Computed values

rhombohedral PtAl4Si in R-3m, neutral Al-on-Si antisite defect, 24-atom supercell, referenced to the pure elements by MACE-MPA-0 (machine-learned potential) => defect formation enthalpy ΔHf 0.47 eV
hexagonal Hf4AuC2S in P-6m2, neutral interstitial Kr, 32-atom supercell, referenced to the pure elements by DFT-r2SCAN (remark: doubtful: it includes the strain energy of another functional's geometry) => defect formation enthalpy ΔHf 7.58 eV
tetragonal Y8Si5As in I-4, neutral vacant Y site (site 2 of 2), 28-atom supercell, referenced to the pure elements by r2SCAN+SOC (remark: doubtful: it includes the strain energy of another functional's geometry) => defect formation enthalpy ΔHf 2.88 eV
hexagonal Y7Rh3 in P63mc, neutral vacant Y site (site 2 of 3), 40-atom supercell, Y-rich conditions by DFT-PBEsol => defect formation enthalpy ΔHf 2.92 eV
orthorhombic Cs2As3 in Fmmm, neutral interstitial Cs, 30-atom supercell, Cs-rich conditions by DFT-PBEsol => defect formation enthalpy ΔHf 0.42 eV
tetragonal CrPtPd6 in P4/mmm, neutral vacant Pd site (site 1 of 2), 32-atom supercell, referenced to the pure elements by DFT-HSE06 (remark: doubtful: it includes the strain energy of another functional's geometry) => defect formation enthalpy ΔHf 1.17 eV
rhombohedral Sc2SbTe in R-3m, neutral vacant Sb site, 28-atom supercell, referenced to the pure elements by OFR2 (remark: doubtful: it includes the strain energy of another functional's geometry) => defect formation enthalpy ΔHf 3.61 eV
tetragonal Pt9ZnSn2 in P4/mmm, neutral Sn-on-Pt antisite defect (site 4 of 4), 24-atom supercell, referenced to the pure elements by DFT-HSE06 (remark: doubtful: it includes the strain energy of another functional's geometry) => defect formation enthalpy ΔHf -0.63 eV
Ca2Pt4ZnSi3 in P-4m2, neutral Ca-on-Zn antisite, 40-atom cell, from the pure elements by DFT-HSE06 (remark: doubtful: it includes the strain energy of another functional's geometry) => defect formation enthalpy ΔHf 0.75 eV
ZrPd14Bi in P4/mmm, neutral Pd vacancy (site 4 of 5), 32-atom cell, from the pure elements by DFT-HSE06 (remark: doubtful: it includes the strain energy of another functional's geometry) => defect formation enthalpy ΔHf 1.01 eV
HfZrGe2O8 in Pm, neutral Zr-on-Hf antisite, 48-atom cell, from the pure elements by PET-OMat-S (machine-learned potential) => defect formation enthalpy ΔHf 0.45 eV
SnSi15 in P3m1, neutral Si vacancy (site 9 of 15), 64-atom cell, Si-rich by DFT-HSE06 (remark: doubtful: it includes the strain energy of another functional's geometry) => defect formation enthalpy ΔHf 3.63 eV